DFT results

crystal & space group & method & result \\
\hline
BaSrPb2Br8 & Pmmm & r2SCAN+rVV10 & density-of-states mass of conduction electrons 0.43 m_0; effective density of states at the conduction band edge at 300 K 7.2e+18 cm^-3; ΔE to next CB 1.42 eV; effective hole mass 1.1 m_0; effective hole mass for density of states calculations 3.6 m_0; valence band effective density of states N$_v$ at 300 K 1.7e+20 cm^-3 \\
NH4N2SO2F5 & P21/m & r2SCAN+rVV10 & mean atomic volume 9.8 Å³/atom \\
KIrIO6 & P312 & r²SCAN & computed E$_g$ 0.40 eV \\
orthorhombic Tb$_3$Cu$_4$Sn$_4$ & Immm, No. 71 & r²SCAN & mean imaginary dielectric constant ε₂ due to interband transitions at wavelengths of 800 to 2500 nm 22 \\
rhombohedral K$_4$La$_3$NpS$_8$ & R$\bar{3}$m, No. 166 & r2SCAN+rVV10 & electron effective mass in the ab plane 0.62 m_0; effective mass of electrons along the crystallographic c axis 0.82 m_0 \\
monoclinic C$_5$H$_5$CdIN$_6$O & P2$_1$/c, No. 14 & r2SCAN+rVV10 & formation energy per atom -0.12 eV per atom \\
monoclinic Ba$_2$MgSn$_3$ & Cm, No. 8 & r²SCAN & reflectivity for light of wavelength 450 nm 47 %; reflectivity for light of wavelength 550 nm 46 %; reflectivity for light of wavelength 633 nm 44 %; reflectivity for light of wavelength 650 nm 43 % \\
orthorhombic La$_2$CuInSe$_5$ & Pnma, No. 62 & r²SCAN & effective electron mass in the b direction 0.27 m_0; electron effective mass m$_e$* along the a direction 0.29 m_0; effective mass of electrons along the crystallographic c axis 1.1 m_0 \\
Pt8In2Bi & P4/mmm & r²SCAN & bulk modulus B 187 GPa \\
triclinic (NH$_4$)$_4$(UO$_2$)$_2$(C$_2$O$_4$)$_3$(SCN)$_2$·2H$_2$O & P$\bar{1}$, No. 2 & r2SCAN+rVV10 & zz component of the U electric-field-gradient tensor in its principal axis system 108 ×10²¹ V/m²; electric field gradient asymmetry η at the uranium nucleus 0.08; zz component of the S electric-field-gradient tensor in its principal axis system 18.7 ×10²¹ V/m²; electric field gradient asymmetry η at the sulfur nucleus 0.04; S quadrupolar coupling magnitude 31.4 MHz; highest pure quadrupole resonance frequency of sulfur 15.7 MHz \\
Lu2CBr2 & P-3m1 & r2SCAN+rVV10 & zz component of the Br electric-field-gradient tensor in its principal axis system 5.62 ×10²¹ V/m²; electric field gradient asymmetry η at the bromine nucleus 0.00; Br quadrupolar coupling magnitude 41.9 MHz; highest pure quadrupole resonance frequency of bromine 21.0 MHz \\
monoclinic Sr$_2$Mg$_2$Sb$_3$ & C2/m, No. 12 & r2SCAN+rVV10 & shear modulus 26.0 GPa; E-modulus 64.2 GPa; Poisson ratio 0.23; crystal density 4.49 g/cm3; bulk modulus 39.9 GPa; universal anisotropic index 0.26 \\